Computed values

When hexagonal ordered Zr₂In₀.₅Al₀.₅C (space group P-6m2, no. 187) is calculated with PET-OMat-S (machine-learned potential), the minimum optical phonon frequency ω_min at the Γ point (imaginary modes negative) is 58.59 cm^-1. Experimentally, Na (Im-3m) has a bulk modulus of 6.4 GPa (298 K). When bcc Na is calculated with PET-OMAD-S (machine-learned potential), the bulk modulus B0 is 8 GPa. When a sheet of Ge4NH4Cl is calculated with HSE06@PBE, the theoretical smallest direct gap is 2.096 eV. We ran MACE-MPA-0 (machine-learned potential) on LiMg6InO8 (space group P4/mmm) (-0.75% biaxial strain in the (110) plane) and found that its ΔE vs. the undeformed cell is 1.172 meV per atom and its average of the two in-plane principal stresses (tension taken as positive) is -2.499 GPa.